Calculated properties

formula, symmetry, system, theory, remark, result
CaRhSn2, Cmcm, "neutral vacancy on the Ca sublattice (V_Ca), Ca-rich", DFT-r2SCAN, -, unrelaxed formation energy 2.77 eV; change of net moment 0.0 μB
RhSnS(100), P21/c, S termination above Rh, DFT-r2SCAN, -, tensile surface stress averaged over directions 0.6 N/m
LaTa3O9, Pnma, "Mg substitutional on La (Mg_La), in the growth that favours it most", r²SCAN with HSE06 band edges, further charges may be stable, formation energy with Fermi level in mid gap 1.56 eV
Cu2CdGeTe3S, Cm, "F substitutional on S (F_S), in the growth that favours it most", r²SCAN+rVV10 with HSE06 band edges, -, formation energy with Fermi level in mid gap 1.62 eV
C, Fd-3m, H–As complex (H_i–As_C), DFT-HSE06, As_C–H_i(+2) is lower with its parts further apart, net spin moment (charge +2) 0 μB
ScTaO4, Pnc2, "N substitutional on O (N_O), site 4c at 0.34 0.74 0.56, in the growth that favours it most", r²SCAN with HSE06 band edges, further charges may be stable, formation energy with Fermi level in mid gap 1.64 eV
DyNbO4, I41/a, Zr on Dy's site, DFT-HSE06, further charges may be stable; 4f levels left out, transition level above valence band (+1/0) 4.48 eV; transition level below conduction band (+1/0) 0.98 eV
CuGe2As3(011), Imm2, As termination above Ge, DFT-r2SCAN, -, work function 5.18 eV
NbCoB2(100), Pnma, "half a plane of Co termination above Nb, B, B, B, B, Nb, 2 Co and Nb", DFT-r2SCAN, -, surface energy 3.29 J/m²
Na2Mn(SO4)2(11-1), C2/c, "half a plane of O termination above MnO3, from the bulk band edges", r²SCAN+U, -, ionization potential 7.08 eV
fresnoite-type Rb2V3O8(100), -, O termination above Rb, r²SCAN+U, -, moment within spheres of topmost atoms (V) 0.01 μB
Bi2Mo3O12, P21/c, "Mn on Mo's site, site 4e at 0.26 0.13 0.8", r²SCAN with HSE06 band edges, -, unpaired electrons (charge +1) 0.00; unpaired electrons (charge 0) 1; unpaired electrons (charge -1) 2; unpaired electrons (charge -2) 3; unpaired electrons (charge -3) 4
FeTe2O5Br, P21/c, -, r²SCAN+U+rVV10, -, energy above hull 2 meV/atom; density 5.24 g/cm³; formation energy with spin-orbit coupling -1.203 eV/atom
Lu3Al5O12, Ia-3d, Zr on Lu's site, r²SCAN with HSE06 band edges, -, transition level above valence band (+1/0) 5.04 eV; transition level below conduction band (+1/0) 1.60 eV; transition level above valence band (0/-1) 6.39 eV; transition level below conduction band (0/-1) 0.24 eV
Zr5BN4, I4/m, "(100) surface, ending in half a plane of ZrB over ZrN", DFT-r2SCAN, -, work function 2.93 eV
CuC3NH4I, P-1, Si on N's site, r²SCAN+rVV10 with HSE06 band edges, -, unpaired electrons (charge +1) 0.00; unpaired electrons (charge 0) 1; unpaired electrons (charge -1) 0.00